Task: estimate the SevenNet-0 (machine-learned potential) result for ordered In0.5Ga0.25Al0.25As (space group Pm, #6) (-1% biaxial strain in the (001) plane).
Answer: volume 26 Å³ per atom

Task: estimate the DFT-PBEsol result for Ge2Sb2SeTe4 (space group Cm, #8).
Answer: volume 29 Å³ per atom

Q: What does PET-MAD-S 1.6 (machine-learned potential) give for ordered CoGa0.5Al0.5 (space group P4/mmm, #123) (+1% biaxial strain in the (110) plane)?
A: The volume is 12 Å³ per atom.

Task: estimate the PET-OMat-S (machine-learned potential) result for TaCrAl10 (space group P312, #149).
Answer: volume 16 Å³ per atom